InGaN2 (I-42d) by r2SCAN (remark: signs depend on the cell's orientation) => piezoelectric constant e14 0.51 C/m2, piezoelectric constant e36 0.59 C/m2
VTiCrSe₄ (Cm, #8) by r²SCAN and PBEsol+U (remark: signs depend on the cell's orientation) => piezoelectric constant e31 0.07 C/m2, piezoelectric constant e32 0.26 C/m2, piezoelectric constant e33 -0.01 C/m2, piezoelectric constant e35 0.03 C/m2